Computed values

compound; system; functional; remark; result
atom of chlorine in place of silicon at the coincidence boundary between (0001)-oriented titanium and the Si-terminated (111) face of CoSi2; substituting on the most compressed Si site, one solute atom per 0.86 nm², matched at 7:12 surface cells, rotated by 10.9°, Ti strained by -2.2% and -2.2%; DFT (r2SCAN); "not checked against measurements; an idealized interface, with no sites tried inside the Ti; the partner has distorted; the host has moments that may be an artifact; the interface was relaxed in a higher electronic state; the solute relaxes over 1 Å off that site"; segregation energy from a substitutional site in bulk CoSi2 (negative if bound) -1.18 eV
Si substituting for Co at the asymmetric 61.9° grain boundary (1 -5 5)/(-7 -1 1) (Σ17) in fluorite CoSi2; lowest arrangement found, 3.96 antisite atoms per nm²; DFT (r2SCAN); not checked against measurements; segregation energy from a substitutional site in bulk CoSi2 (negative if bound) (mean per antisite atom) -0.43 eV
atom of sulfur in place of silicon at the coincidence boundary between (0001)-oriented ruthenium and the Si-terminated (111) face of CoSi2; substituting on the most open Si site, one solute atom per 0.86 nm², matched at 7:13 surface cells, rotated by 5.2°, Ru strained by 2% and 2%; DFT (r2SCAN); "not checked against measurements; an idealized interface, with no sites tried inside the Ru"; segregation energy from a substitutional site in bulk CoSi2 (negative if bound) 0.15 eV
Si substituting for Co at the coincidence interface of Si-terminated CoSi2(111) with N-terminated wurtzite AlN(000-1); substituting for Co 1.1 Å from the interface plane, one antisite atom per 1.10 nm², matched at 9:13 surface cells, rotated by 13.9°, AlN strained by 0.7% and 0.7%; DFT (r2SCAN); "not checked against measurements; an idealized interface, with no sites tried inside the AlN"; segregation energy from a substitutional site in bulk CoSi2 (negative if bound) -0.74 eV
Si substituting for Co at the coincidence interface of Si-terminated CoSi2(111) with β-Si3N4(0001); substituting on the most open Co site, one antisite atom per 0.49 nm², matched at 4:1 surface cells, rotated by 0°, Si3N4 strained by -1.2% and -1.2%; DFT (r2SCAN); "not checked against measurements; an idealized interface, with no sites tried inside the Si3N4"; segregation energy from a substitutional site in bulk CoSi2 (negative if bound) -0.92 eV
sulfur substituted for silicon at the coincidence interface between silicon-terminated CoSi2(111) and tantalum-terminated WC-structured TaN(0001); one solute atom per 0.86 nm², matched at 7:12 surface cells, rotated by 10.9°, TaN strained by -2.2% and -2.2%; DFT-PBEsol; "not checked against measurements; an idealized interface, with no sites tried inside the TaN"; segregation energy from a substitutional site in bulk CoSi2 (negative if bound) (most stable site) -0.99 eV
P substituting for Co at the coincidence interface of Si-terminated CoSi2(111) with two sheets of graphene; one solute atom per 1.10 nm², matched at 3:7 surface cells, rotated by 10.9°, graphene strained by 0.1% and 0.1%; rev-vdW-DF2; "not checked against measurements; an idealized interface, with no sites tried inside the graphene"; segregation energy from a substitutional site in bulk CoSi2 (negative if bound) (most stable site) -1.31 eV
B-for-Si substitution at the CoSi2(111)/3C-SiC(111) coincidence-lattice interface with Si/Si terminations; one solute atom per 1.10 nm², matched at 9:13 surface cells, rotated by 13.9°, SiC strained by 1.5% and 1.5%; DFT-PBEsol; "not checked against measurements; an idealized interface, with no sites tried inside the SiC; the solute relaxes over 1 Å off that site"; segregation energy from a substitutional site in bulk CoSi2 (negative if bound) (most stable site) -0.67 eV
Cl substituting for Co at the coincidence interface of Si-terminated CoSi2(111) with bcc Ta(110); substituting on the most compressed Co site, one solute atom per 1.22 nm², matched at 5:8 surface cells, rotated by 24.7°, Ta strained by 0.5% and -1.5%; DFT (r2SCAN); "not checked against measurements; an idealized interface, with no sites tried inside the Ta"; segregation energy from a substitutional site in bulk CoSi2 (negative if bound) 1.83 eV